Computed values

ωB97M-V/SMD//B3LYP-D4 with 12 explicit outer waters plus a DLPNO-CCSD(T) correction found without them run on acid dissociation [ZrCl(OH)3(H2O)2] ⇌ [ZrCl(OH)4(H2O)]⁻ + H⁺ in water (remark: the same calculation in ωB97M-V/SMD missed its lab check; the method's mean absolute error on like measurements is 1.9 log units; a species may have a lower form) finished: acid dissociation exponent at 25 °C = 6.9
r2SCAN-D4/SMD//B3LYP-D4 with 12 explicit outer waters run on acid dissociation [Sn(OH)4(H2O)2] ⇌ [Sn(OH)5(H2O)]⁻ + H⁺ in water (remark: the same calculation in ωB97M-V/SMD missed its lab check; the method's mean absolute error on like measurements is 2.6 log units) finished: acid dissociation exponent at 25 °C = 4.9
ωB97M-V/SMD//B3LYP-D4 with 12 explicit outer waters run on the aqueous equilibrium [Pd(C3H4N2)(H2O)3]²⁺ ⇌ [Pd(C3H4N2)(OH)(H2O)2]⁺ + H⁺, ligand, in any protonation state: pyrazole (remark: this method missed its lab check; the method's mean absolute error on like measurements is 1.6 log units) finished: acid dissociation exponent at 25 °C = 2.6, ΔrG° at 25 °C = 15.1 kJ mol⁻¹
PBE0-D3(BJ)/SMD//B3LYP-D4 with 12 explicit outer waters run on formation of [Ge(OH)(H2O)2]⁺(aq) from [Ge(H2O)4]²⁺(aq) with release of H⁺ and H2O into solution (remark: the same calculation in ωB97M-V/SMD missed its lab check; the method's mean absolute error on like measurements is 2.2 log units) finished: acid dissociation exponent at 25 °C = -2.8